Computed values

At the HISS level, an O vacancy with 2 N in place of 2 O beside it near the interface of amorphous HfO2 on amorphous SiO2 (0.3 Å into the amorphous HfO2 from interface 1) (remark: one site in one model; a metastable level in HSE06; involves a charge at which two N have bonded as N2 or its anion; includes a wider rearrangement of the stack; its depth differs with its charge; the same calculation in HSE06 missed its lab check) shows an E(+2/+1) − E$_{V}$, with E$_{V}$ of amorphous HfO$_{2}$ of 1.55 eV.